DFT results

* BaYPt2P2 (P-3m1), (11-20) surface, 6.2 Å film: PBEsol surface energy γ 1.25 J/m^2
* monoclinic As3 Ga1 In4 P2 (100) (C2), thickness t = 4.7 Å: HISS (remark: doubtful: it includes the strain energy of another functional's geometry) surface energy γ 1.11 J/m^2
* orthorhombic Mo1 Re1 S2 Te2 (110) (Imm2), thickness t = 10.0 Å: r2SCAN surface energy γ 0.45 J/m^2
* tetragonal Au2 Ga1 La1 Sn1 (100) (P4/nmm), thickness t = 9.1 Å: MS1 (remark: doubtful: it includes the strain energy of another functional's geometry) surface energy γ 1.03 J/m^2
* rhombohedral As2 Be1 K2 Rb2 (11-20) (R-3m), thickness t = 5.7 Å: r2SCAN surface energy γ 0.25 J/m^2
* monoclinic Ag4 Cu3 (001) (C2/m), thickness t = 22.6 Å: EAM (force field) surface energy γ 1.00 J/m^2
* monoclinic Rb2 Te5 (001) (C2/m), thickness t = 10.2 Å: r²SCAN+rVV10 surface energy γ 0.25 J/m^2
* monoclinic I5 Na4 Rb1 (110) (C2/m), thickness t = 8.8 Å: HISS+SOC (remark: doubtful: it includes the strain energy of another functional's geometry) surface energy γ 0.20 J/m^2